Simulation summary

non-crystalline HfO₂ with 6.7 surface OH groups per square nanometer, reaction O-[C3H9Si]* + HfCp(OMe)3 → O-Hf(C5H5)(OMe)2* + [C3H9Si]OMe (HfCp(OMe)3 = (cyclopentadienyl)trimethoxohafnium) at a full inhibitor layer of (dimethylamino)trimethylsilane (bound by SiMe3(NMe2) + H* → SiC3H9* + C2H7N; 2.5 per nm²), at a gas pressure of 10 Pa, in a 1.19 nm² simulation cell by transition-state theory on rev-vdW-DF2//r2SCAN+rVV10 (remark: not checked against measurements; from a constrained structure, not a true saddle; one patch of a glass that a learned potential made; with estimated vibrations) => lg(k/s⁻¹) for the reaction starting from the adsorbed state, 250 °C -5.5
non-crystalline SiO₂ with 4.1 surface OH groups per square nanometer, reaction O-H* + MoO2Cl2 → O-MoO2Cl* + HCl at a full inhibitor layer of octylphosphonic acid (bound by OctPO3H2 + OH* → PC8H18O3* + H2O; 4.1 per nm²), less one molecule per cell,, at a gas pressure of 10 Pa, in a 1.45 nm² simulation cell by transition-state theory on optB88-vdW//r2SCAN+rVV10 (remark: not checked against measurements; from a constrained structure, not a true saddle; one patch of a glass that a learned potential made; the reference layer relaxed to a lower form; the slab has a lower form; the top may be a constrained point on the way into the layer; with estimated vibrations) => lg(k/s⁻¹) for the reaction starting from the adsorbed state, 400 °C 10.5, log10(k_−1/s⁻¹) for the reverse step at 400 °C 11.4, log10 of the reaction probability at 400 °C -3.1
W(110), with half a layer of O in threefold hollows (2×1), reaction Hf(NMe2)4 → Hf(NMe2)3* + NMe2* (Hf(NMe2)4 = tetrakis(dimethylamido)hafnium) at a full inhibitor layer of aniline (bound by aniline → C6H6N* + ½ H2; 3.5 per nm²), less one molecule per cell,, 1.70 nm² cell, gas at 10 Pa by transition-state theory on rev-vdW-DF2//r2SCAN+rVV10 (remark: not checked against measurements; from a constrained structure, not a true saddle; with estimated vibrations) => lg(k/s⁻¹) for the reaction starting from the adsorbed state, 250 °C -4.0
clean ruthenium (0001) surface, reaction [C6H15O3Si]* + HfCp2Me2 → Me* + [C6H15O3Si]Hf(C5H5)2Me* (HfCp2Me2 = bis(cyclopentadienyl)dimethylhafnium) at a full inhibitor layer of trimethoxy(propyl)silane (bound by Si(nPr)(OMe)3 → SiC6H15O3* + ½ H2; 1.9 per nm²), less one molecule per cell,, at a gas pressure of 10 Pa, in a 1.57 nm² simulation cell by transition-state theory on optB88-vdW//r2SCAN+rVV10 (remark: not checked against measurements; from a constrained structure, not a true saddle; with estimated vibrations) => lg(k/s⁻¹) for the reaction starting from the adsorbed state, 250 °C -0.7
bare Cu(111), reaction [C3H7O]* + Ru(EtCp)2 → EtCp* + [C3H7O]Ru(EtCp) (Ru(EtCp)2 = bis(ethylcyclopentadienyl)ruthenium) at a full inhibitor layer of isopropanol (bound by iPrOH → C3H7O* + ½ H2; 3.4 per nm²), less one molecule per cell,, 1.48 nm² cell, gas at 10 Pa by transition-state theory on rev-vdW-DF2//r2SCAN+rVV10 (remark: not checked against measurements; a lower path may exist; an inhibitor lifts off the surface, over an unknown barrier; from a constrained structure, not a true saddle; the true top may be higher; with estimated vibrations) => lg(k/s⁻¹) for the reaction starting from the adsorbed state, 250 °C -15.7
bare (100) face of TiN, reaction [CH3O]* + Mo(cht)(CO)3 → [CH3O]Mo(cht)(CO)2* + CO (Mo(cht)(CO)3 = tricarbonyl(cycloheptatriene)molybdenum) at a full inhibitor layer of trimethoxy(propyl)silane (bound by Si(nPr)(OMe)3 → SiC5H13O2* + CH3O*; 1.7 per nm²), at a gas pressure of 10 Pa, in a 1.78 nm² simulation cell by transition-state theory on rev-vdW-DF2//r2SCAN+rVV10 (remark: not checked against measurements; a spectator ligand has slipped on or left its metal; an unconfirmed saddle; with estimated vibrations) => lg(k/s⁻¹) for the reaction starting from the adsorbed state, 250 °C -5.5
clean molybdenum (110) surface, reaction Si(OH)(OtBu)3 → Si(OtBu)3* + OH* (Si(OH)(OtBu)3 = tris(tert-butoxy)(hydroxy)silane) at a full inhibitor layer of butanethiol (bound by BuSH → C4H9S* + ½ H2; 5.9 per nm²), at a gas pressure of 10 Pa, in a 1.54 nm² simulation cell by transition-state theory on rev-vdW-DF2//r2SCAN+rVV10 (remark: not checked against measurements; a structure isn't fully relaxed; a surface atom is drawn up, over an unknown barrier; from a constrained structure, not a true saddle; with estimated vibrations) => lg(k/s⁻¹) for the reaction starting from the adsorbed state, 250 °C -76.6
non-crystalline Al₂O₃ with 7.2 surface OH groups per square nanometer, reaction O-[C3H9Si]* + MoO2(acac)2 → O-MoO(acac)2(O[C3H9Si])* (MoO2(acac)2 = bis(acetylacetonato)dioxomolybdenum) at a full inhibitor layer of (dimethylamino)trimethylsilane (bound by SiMe3(NMe2) + H* → SiC3H9* + C2H7N; 2.7 per nm²), at a gas pressure of 10 Pa, in a 1.11 nm² simulation cell by transition-state theory on optB88-vdW//r2SCAN+rVV10 (remark: not checked against measurements; one patch of a glass that a learned potential made; the slab has a lower form; with estimated vibrations) => lg(k/s⁻¹) for the reaction starting from the adsorbed state, 250 °C -7.6
a-MoO₃ with 4.1 OH/nm² (Mo native oxide model), reaction O-H* + MoO2Cl2 → O-MoO2Cl* + HCl at a full inhibitor layer of ethanol (bound by EtOH + OH* → C2H5O* + H2O; 3.4 per nm²), at a gas pressure of 10 Pa, in a 1.46 nm² simulation cell by transition-state theory on HSE06-D3(BJ)//r2SCAN+rVV10 (remark: not checked against measurements; from a constrained structure, not a true saddle; one patch of a glass that a learned potential made; with estimated vibrations) => lg(k/s⁻¹) for the reaction starting from the adsorbed state, 400 °C 3.9